Computed values

1. LuCm3V4O16 (No. 21): DFT (r2SCAN) E_form -3.19 eV per atom